DFT results

HSE06 + SOC predicts that lanthanum tritelluride (LaTe₃) (Cmcm, #63) has an intrinsic σ/τ at 300 K of 730 ×10¹⁸ per Ω m s, an intrinsic σ/τ at 600 K of 730 ×10¹⁸ per Ω m s and an intrinsic σ/τ at 900 K of 730 ×10¹⁸ per Ω m s.